Simulation summary

Calculations on Hf3ZrO8 (Amm2, No. 38) (+1.6% uniaxial strain along [100]) with r2SCAN+rVV10 yield a calculated minimum vertical band gap of 4.954 eV.
Calculations on Mg2PdAg (P4/mmm, No. 123) (+2.4% biaxial strain in the (110) plane) with PBE yield a lowest zone-centre optic mode frequency (negative when imaginary) of 81.51 cm^-1.
Calculations on TaMo2 (P-3m1, No. 164) with PBE yield an average volume per atom of 16.5 Å^3/atom.
Calculations on Hf3Zr3C4 (P3m1, No. 156) with PBEsol yield an average volume per atom of 15.1 Å^3/atom.